First-principles data

At the r²SCANh level, half-Heusler LiZnP (at the r²SCAN equilibrium geometry) shows a theoretical least direct gap of 2.71 eV.